- sulfur interfacial diffusion at the coincidence-lattice interface of Ir(111) against Al-terminated Al2O3(0001) in its α phase, 3:1 heterointerface supercell, azimuthal angle 30°, misfit strain of -1.1% and -1.1% accommodated in Al2O3: r²SCAN (remark: this method missed its lab check; an idealized interface; the cell's two interfaces act on each other across the thin layer) relative stability of substitutional S (energy above the lowest-energy S state there) 0.00 eV, relative stability of the S_Ir–V_Ir pair (energy above the most stable S state there) 0.13 eV, E(S interstitial or interstitialcy) − E(most stable S state there) 1.34 eV